1. yttrium gold oxide YAuO₂ (space group P6₃/mmc), (10-10) surface, 12.2 Å slab: HSE06@PBE ionization energy 5.98 eV
2. nickel rhenium oxide NiRe₂O₈ (space group P-3m1), 2D sheet, N = 2 layers: rMS-RPBEl ionization energy 7.87 eV
3. tetragonal YOCl (space group P4/nmm), (1 0 0) surface, 5.8 Å slab: DFT (PBEsol) ionization energy 5.83 eV
4. Al₆PAs₅ (space group C2), (1 0 0) surface, 17.9 Å slab: r2SCAN+D3(BJ) ionization energy 5.68 eV
5. Be₂Zn₃SSe₄ (space group Cm), (0 1 0) surface, 5.7 Å slab: WC ionization energy 5.88 eV
6. VGeO₄ (space group I4₁md), (1 1 0) surface, 6.6 Å slab: LDA+U ionization energy 7.19 eV
7. MgCd2S3, (10-10) film, about 10 Å thick ({211} on the underlying cubic axes), with Hg for the outermost Cd: DFT (PBEsol) ionization energy 5.45 eV
8. silver lead iodide AgPbI₃ (space group Cmc2₁), 2D sheet, 1L: HSE12s ionization energy 7.01 eV
9. KHI₂ (space group I4/mcm), (1 0 0) surface, 11.8 Å slab: hybrid DFT (HSE06) ionization energy 6.62 eV
10. rubidium silver gold hydride Rb₂AgAuH₆ (space group I4/mmm), (1 0 0) surface, 5.8 Å slab: DFT-LDA ionization energy 5.11 eV
11. CsPdBr3 (space group C2/m), (010) surface, 10.7 Å film: rev-vdW-DF2 ionization energy 6.16 eV
12. Bi₂Sb₂Se₃Te₃, S_Se (3-fold site) in a sheet, substitution level 1/6: PBEsol+D3 (remark: doubtful) ionization energy 5.49 eV